DFT results

Calculations on a (11-20)-oriented ordered Hg0.75Zn0.25Te surface (space group R3m) (6.8 Å thick) with N12 yield an ionization energy of 4.77 eV.
Calculations on a (110)-oriented BiGaPd2Ti2 surface (space group I-42d) (8.6 Å thick) with r2SCAN yield an ionization energy of 4.10 eV.
With PBEsol, we obtain for a (001)-oriented CrCa3N3 surface (space group Cmcm) (7.5 Å thick) an ionization energy of 3.07 eV.
Calculations on a neutral S vacancy (site 1 of 2) in a sheet of Mo3S2Se4 (27-atom cell) with LDA (remark: doubtful) yield an ionization energy of 5.10 eV.
Calculations on a (11-20)-oriented Al2Ga3P4Sb surface (space group R3m) (3.9 Å thick) with SCAN+rVV10 yield an ionization energy of 5.74 eV.
With HSE06, we obtain for a (100)-oriented Cd4AsSe2I surface (space group I-42m) (15.6 Å thick) an ionization energy of 5.40 eV.
With PBEsol, we obtain for a sheet of Ge2Bi2Se5 an ionization energy of 5.43 eV.
Calculations on the (001) surface of pyrite-type GeN2 (space group Pa-3) (11.7 Å film) with revTPSS yield an ionization energy of 4.92 eV.